NaAg4Cl5 (I4/mmm), (100) facet, 7.7 Å thick
functional: DFT-PBEsol
E_vac − E_VBM: 5.5 eV

MgCdTe2 (Cm), (010) surface, 4.6 Å film
functional: BLYP
E_vac − E_CBM: 2.7 eV

Zr4GaC2 (Cmcm), neutral v_Ga defect, 42-site supercell
functional: DFT-r2SCAN
average outward displacement of the defect's nearest neighbors: -0.080 Å
maximum displacement of a host atom from its unrelaxed position: 0.145 Å

Sr5Bi3 (P6_3/mcm), La_Sr defect (14-fold site), substitution level 1/20
functional: DFT-r2SCAN
remark: doubtful: a missing or small moment may come from starting with too little spin, or none
N(E) within ~0.4 eV of E_F: 0.310 states/eV per atom

In2Ga5Sb7 (I-4m2), Zn_Ga defect (site 1 of 3), substitution level 1/10
functional: DFT-HSE06
calculated widest gap in the density of states around E_F: 0.342 eV
calculated energy separation between the highest filled and lowest empty states: 0.000 eV

ordered In0.8Al0.2Sb (I-4m2)
functional: DFT-r2SCAN
CBM effective mass: 0.03 mₑ

ordered Zr0.5Ti0.5B2 (P6/mmm), (11-20) facet, 4.6 Å thick
functional: DFT-HSE06
remark: doubtful: it includes the strain energy of another functional's geometry
surface energy: 3.9 J/m2

ordered W0.5Mo0.5, (111) thin film, thickness ~7 Å, Ta replacing the outermost W atoms
functional: DFT-HSE06
calculated energy band gap: 0.0 eV

Cu5Ge (R32), As_Ge defect, substitution level 1/4
functional: PBEsol+D3(BJ)
N(E) within ~0.4 eV of E_F: 0.286 states/eV per atom

Sn2NiF6 (P-3), (10-10) facet, 5.1 Å thick
functional: SevenNet-0 (machine-learned potential)
surface energy: 0.2 J/m2

Ir2Si (Pnma), (100) facet, 13.1 Å thick
functional: DFT-HSE06
N(E) within ~0.2 eV of E_F: 0.372 states/eV per atom

Zr4CO (Pnc2), neutral v_O defect, 24-site supercell
functional: r2SCAN+D3(BJ)
N(E) within ~0.4 eV of E_F: 0.722 states/eV per atom

VRu3Ge2 (P4/mmm), (101) surface, 5.7 Å film
functional: DFT-r2SCAN
avg. NN distance r_NN: 2.486 Å
film thickness (nucleus to nucleus): 4.649 Å
shortest interatomic distance: 2.389 Å

Na2Sb2Se3S (Pm)
functional: DFT-PBEsol
CBM effective mass: 0.18 mₑ

Pd3AsSe (C2/m)
functional: DFT-PBEsol
N(E) within ~0.2 eV of E_F: 0.565 states/eV per atom
arithmetic mean of the Voigt and Reuss shear moduli: 22.85 GPa
isotropic Young's modulus in the Voigt–Reuss–Hill (VRH) scheme: 63.56 GPa
polycrystalline Poisson's ratio ν (Hill average): 0.391
longitudinal sound speed in the polycrystalline material: 3.761 km/s
S-wave velocity of the polycrystalline material: 1.591 km/s

MnFeAs (P-62m)
functional: HISS
N(E) within ~0.2 eV of E_F: 0.243 states/eV per atom
spin polarization near the Fermi level: 31.54 %
largest local magnetic moment (spin contribution): 3.980 Bohr magnetons
measured: MnFeAs (P4/nmm): ordered moment 3.6 μB (for Mn, neutron diffraction)

In4Se3S (P2/m)
functional: rVV10
volume: 30 A^3/atom

Be2GeSiAs3P (P1)
functional: DFT-r2SCAN
CBM effective mass: 0.31 mₑ

SrNi2In2 (C2/m), (110) facet, 11.4 Å thick
functional: r2SCAN+rVV10
E_vac − E_F: 4.1 eV

HfSeTe (F-43m), (110) surface, 11.0 Å film
functional: DFT (LDA)
E_vac − E_CBM: 5.3 eV

BaN3Cl (P2_1/m), C_N defect (3-fold site), substitution level 1/18
functional: DD-PBE0
remark: doubtful
calculated widest gap in the density of states around E_F: 3.496 eV

Cu4Zn3 (R-3)
functional: BEEF-vdW
N(E) within ~0.4 eV of E_F: 0.270 states/eV per atom

Be4B (P4/nmm), (100) surface, 5.0 Å film
functional: DFT-r2SCAN
avg. NN distance r_NN: 1.939 Å
film thickness (nucleus to nucleus): 3.856 Å
shortest interatomic distance: 1.855 Å

Rh4PdAl5 (P4/mmm), neutral Pd_Rh defect (site 2 of 2), 40-atom supercell, referenced to the pure elements
functional: DFT-r2SCAN
formation energy: 0.7 eV